DFT results

Q: What does DFT-PBEsol give for a neutral Sn vacancy in rhombohedral Pd₈AuSn₆ [R3̄] (30-atom supercell, elemental reference states)?
A: The defect formation enthalpy ΔH_f is 2.51 eV.

Task: estimate the DFT (LDA) result for a neutral In antisite on the Al site in rhombohedral ScIn₂AlO₆ [R3] (40-atom supercell, elemental reference states) (remark: doubtful: it includes the strain energy of another functional's geometry).
Answer: defect formation enthalpy ΔH_f 3.91 eV

Task: estimate the PET-OMat-S (machine-learned potential) result for a neutral Y antisite on the Al site in tetragonal Y₂ZnAl [P4/mmm] (32-atom supercell, elemental reference states).
Answer: defect formation enthalpy ΔH_f 1.79 eV

Task: estimate the DFT-PBEsol result for a neutral As self-interstitial in tetragonal La₂Ir₄GeAs₃ [P4̄m2] (30-atom supercell, elemental reference states).
Answer: defect formation enthalpy ΔH_f 3.21 eV